DFT results

When AlGaInPTe3 in No. 8 is calculated with LDA, the energy of mixing from Ga2AlPTe3 and In2AlPTe3 in the Cm structure is 0.284 meV/atom.